hexagonal GaN, Pt_Ga, charge state -1, 2 unpaired electrons by DFT-r2SCAN => off-centre shift of platinum relative to the lattice site 0.32 Å
the aqueous cleavage of the Al-N bond of Al(OH)2(H2O)-NH2 (a cluster model of AlN) by acid hydrolysis with H3O⁺, 3 further explicit waters, etchant at 1 mol/L, hydrolysis by ωB97M-V/SMD//B3LYP-D4 (remark: this method missed its lab check; the change with temperature is unreliable; the metal has fewer neighbors than in many solids, so may react far more easily than its film; the metal may hold too few waters; ωB97M-V's barriers on metals are below measured ones) => ΔG‡ at 80 °C (maximum rise in G from the reactants or any prior minimum) 43.0 kJ mol⁻¹, common logarithm of the transition-state theory (TST) rate per bond per second in 1 molar etchant at 80 °C 6.5, ΔG‡ at 160 °C (maximum rise in G from the reactants or any prior minimum) 59.4 kJ mol⁻¹, common logarithm of the transition-state theory (TST) rate per bond per second in 1 molar etchant at 160 °C 5.8
non-crystalline Nb₂O₅, reaction Nb-O + H2 → Nb-H + H-O of one molecule with one Nb-O bond, at a typical Nb–O–Nb linkage of 163°, breaking bond 2 Å, target Nb bonded to 6 O, leaving O to 2 Nb by r²SCAN+rVV10 (remark: this method missed its lab check on reaction energies; a learned potential made the glass; other bonds change too; the search is unsure in glasses with a metal; reducing the cations instead may be far more favourable; the attacked bond doesn't fully break) => E(product) − E(empty glass) − E(free molecule) 1.15 eV
clean Rh(111) surface, surface Rh atom (bonded to 9 Rh, and to O of the adsorbate; 0.1 Å above the adsorbate-free surface's top heavy atom; one of 2 alike) beside the adsorbed product of the step OMe* → H2C=O* + H* (earlier: OMe is adsorbed alone), adsorbate coverage of 1.01 per nm² by PBEsol ΔSCF on r²SCAN+rVV10 geometries (remark: the product may have lower forms) => Rh 3d5/2 binding energy (referenced to the Fermi level, calibrated to one measured line) 307.01 eV, binding energy offset of the rhodium 3d5/2 photoemission peak from the substrate's own peak -0.20 eV
a 4-atom Bi cluster on hydroxylated monoclinic HfO2(-111), with 2.3 terminal OH and 2.3 bridging OH per nm², unreacted with the surface by r²SCAN+rVV10 (remark: this method missed its lab check; the flat form isn't level) => total energy difference, heaped or upright configuration minus flat-lying configuration -1.00 eV
SiH(NMe2)3 adsorbed on Si(111), with one Cl on each top Si atom, 0.87 intact molecules per nm² by r²SCAN+rVV10 (remark: the gap nearly closes, so it's sensitive to the cell and method) => shortest non-bonded adsorbate H to surface Cl distance 2.84 Å
amorphous InGaZnO4 with 6.9 OH per nm², band of the bend of OH bonded to Ga and In (the 4th highest in wavenumber of 5 such; one mode per cell) at the reacting site after the step O-SiH2(NEt2)* + H2O → O-SiH2(OH)* + HNEt2 (earlier: SiH2(NEt2)2 binds at O-H and loses NEt2 as HNEt2), 1.2 nm² cell by rev-vdW-DF2 (remark: such values missed their lab check in r2SCAN+rVV10; one small patch, and a learned potential made the glass; the product may have lower forms) => harmonic frequency 801 cm-1
wurtzite BeO (P63mc), F on O's site, net spin 1 μB at charge 0 and 0 μB at charge -1 by DFT-HSE06 (remark: one charge is never the lowest (negative U); such values missed their lab check) => 0 K emission peak width (FWHM) for capture of a VBM hole by the -1 charge state 0.93 eV
unsupported (100) film of bct (P42/mnm) ZnO, 6 cation layers thick, Miller indices referred to a 5.5 × 5.5 × 3.3 Å cell, 2×1 surface cell, 4 H₂O adsorbed per 36 Å² cell on each surface by r²SCAN+rVV10 (remark: not checked against measurements) => CN_eff (cation layer 1 from the surface, two-face average) 3.9, CN_eff (cation layer 2 from the surface, two-face average) 4.0, CN_eff (cation layer 3 from the surface, two-face average) 4.0
alpha-quartz SiO₂ (P3₂21), Sn_Si–Oᵢ complex, lowest-energy configuration for each charge state by DFT-r2SCAN (remark: not checked against measurements) => E(1+/0) - E_VBM 0.85 eV, pressure coefficient of ε(+1/0) − EV 8 meV/GPa, pressure coefficient of the (+1/0) transition level relative to the conduction band, as depth below the CBM 85 meV/GPa
bare NiAl(110) surface, ordered monolayer of the phosphonic acid C12H24F3O3P (R-PO(OH)2 → RPO3H* + ½ H2, R = 12,12,12-trifluorododecyl), grafting density 4.33 molecules/nm², 1 per simulation cell by BEEF-vdW on rev-vdW-DF2 geometries (remark: not checked against measurements) => energy change per molecule on reaction of the gas with the uncoated surface (negative if energy is released) -2.94 eV, Φ_bare 4.93 eV
metathesis reaction SiCl(CH₂CH₃)₂(CH₃) + Zn(C₂H₅)₂ → SiCl(CH₂CH₃)₃ + Zn(C₂H₅)(CH₃) in the gas phase by PBE0-D3(BJ)//ωB97X-D3(BJ) (remark: not checked against measurements; a lower saddle may exist) => enthalpy of activation at 298 K (singlet pathway, from separated reactants) 166.2 kJ mol⁻¹
a-In-Zn-O (cation ratio In:Zn = 1:1), O atom (neighbours Zn at 2.02 Å (which has 5 O), In at 2.17 Å (5 O), In at 2.18 Å (5 O), Zn at 2.29 Å (4 O); 2.66 Å from the defect) at an O vacancy (charge 0; the missing O was bonded to 2 In and 2 Zn; nearest metals In at 1.7 Å, In at 2.0 Å, Zn at 2.1 Å, Zn at 2.5 Å and In at 3.6 Å) by r²SCAN with a full core hole (remark: such values missed their lab check; a learned potential made the glass) => chemical shift of the O K absorption edge onset vs. the same atom with the defect absent -0.06 eV, ΔE_centroid (O K-edge XAS, relative to the same atom without the defect) -0.18 eV
the aqueous cleavage of the Si-N bond of SiF3-NHSiH3 (a cluster model of silicon nitride) by HF, 1 further explicit water, etchant at 1 mol/L, associative path by DLPNO-CCSD(T)/CBS//B3LYP-D4 plus ωB97M-V/SMD solvation (remark: this method missed its lab check; the change with temperature is unreliable; rough, as its top isn't a saddle; ωB97M-V's Si-N barriers are far below those from measured etch rates) => common logarithm of the transition-state theory (TST) rate per bond per second in 1 molar etchant at 80 °C 3.2
amorphous GeS2, one N2 molecule, at one cell's lowest site, centred 3.32 Å from the nearest atom of the undisturbed glass, closest contact N to S 3.13 Å, at rest by r²SCAN+rVV10 (remark: a learned potential made the glass) => net Bader charge on the molecule -0.04 e, intramolecular bond length 1.112 Å, Δr_max of the host atoms 0.09 Å, strain energy E_strain of the host glass 0.01 eV
alpha-Al₂O₃, C_O–Hᵢ complex, spin-polarized, total moment 1 μB at charge state -2 and 0 μB at charge state -3 by DFT-r2SCAN (remark: one charge is never the lowest (negative U); the pair isn't bound at some charges) => ΔQ (-2/-3) 2.66 amu^½ Å, maximum ionic displacement between the -2 and -3 charge states 0.30 Å